Simulation summary

HSE06+D3(BJ) run on C8H6Te2 (P2_1/c, No. 14) finished: calculated energy band gap = 2.59 eV
HSE06 run on Ag2CO3 (P2_1/m, No. 11), +2% uniaxial strain along [001], other dimensions held finished: mean nearest-neighbour distance = 1.594 angstrom, smallest first-neighbour distance of silver = 2.209 angstrom, longest Ag–neighbour distance in the first coordination sphere = 2.515 angstrom
r2SCAN+SOC run on TiAg2Al (P4/mmm, No. 123) finished: electronic density of states near the Fermi level (within about 0.2 eV) = 0.472 states/eV per atom, largest atomic spin magnetic moment = 0.923 μ_B, largest absolute orbital contribution to an atom's magnetic moment = 0.010 μ_B
HSE06+D3(BJ) run on InGa3S4 (R3m, No. 160), at 2 GPa finished: calculated energy band gap = 2.03 eV
GGA-PBEsol run on Rb3OsS4 (I4/mmm) finished: total magnetic moment per atom = 0.08 μB per atom
HSE06 run on Mg8Ag6AlSn (I4/mmm, No. 139) finished: electronic density of states near the Fermi level (within about 0.4 eV) = 0.273 states/eV per atom
GGA-PBEsol run on Pt5PdCo6 (Immm, No. 71), +2.4% biaxial strain in the (001) plane, other dimensions held finished: electronic density of states near the Fermi level (within about 0.4 eV) = 1.212 states/eV per atom, spin polarisation of the electronic states near the Fermi level = -62.45 %, largest atomic spin magnetic moment = 1.950 μ_B, average in-plane stress (tensile positive) = 11.10 GPa
AM05 run on AlAgF6 (R-3, No. 148) (remark: doubtful: the average over energy may be far from the value at the Fermi level itself, and can even change the other way) finished: electronic density of states near the Fermi level (within about 0.2 eV) = 1.319 states/eV per atom